First-principles data

r²SCAN run on (110) ZnHgO₂ surface (space group I4̄2d), 8.8 Å slab finished: ionization potential = 6.27 eV
PBEsol run on In3Ga3SSe5, Zn substituting for Ga (next to 1 In, 2 S and 1 Se) in a sheet, 1 in 9 finished: ionization potential = 5.67 eV
HISS run on (112̄0) NaSe surface (space group P6₃/mmc), 7.0 Å slab finished: ionization potential = 5.06 eV
r²SCAN run on (112̄0) Y₂SSeH₂ surface (space group P3̄m1), 5.6 Å slab finished: ionization potential = 5.04 eV
r²SCAN run on (010) Mg₃Se₂Te surface (space group Cc), 19.4 Å slab finished: ionization potential = 6.30 eV
HISS+SOC run on (100) CoLaN₃ surface (space group P1̄), 16.2 Å slab finished: ionization potential = 3.62 eV
HSE12s run on Ra2GeO4 (space group I4/mmm), (001) surface, 20.0 Å film finished: ionization potential = 3.76 eV
r2SCAN+SOC run on (112̄0) InBaLiCl₆ surface (space group P312), 13.1 Å slab finished: ionization potential = 7.53 eV